{"compound": "AsH₃ adsorbate on TiN(111) capped with a saturated NH layer in place of the next N layer", "system": "1.08 intact molecules per nm²", "method": "r2SCAN+rVV10", "remark": "an idealized termination", "shortest nonbonded As···H distance between adsorbate As and surface H [Å]": 2.88, "largest change in d(As–H) from the free to the adsorbed molecule [Å]": 0.003}